Calculated properties

Crystal  Case  Theory  Remark  Lower limit of log10 of the uptake rate on Ru(0001) over that on SiOCH (150 °C)  Upper limit of log10 of the uptake rate on Ru(0001) over that on SiOCH (150 °C)
bare Ru(0001) against SiOCH (modelled by methylated amorphous SiO$_2$ with 2.8 Si-CH$_3$ and 1.4 OH per nm²)  initial uptake of (2,4-dimethylpentadienyl)(ethylcyclopentadienyl)ruthenium after the inhibitor butanal (100 Pa; a full layer wherever it stays), precursor pressure at the surface 10 Pa  transition-state theory on r2SCAN+rVV10 (no better than guessing on published processes)  this method missed its lab check on sticking probabilities; first steps on ideal surfaces, not a film's selectivity; one patch of a glass that a learned potential made; the limits are for a further step that takes 1 s or no time; the slab may have a lower form; this approach missed its lab check on selectivity; uptake on Ru(0001) may be too high; uptake on SiOCH may be too low  0.3  1.8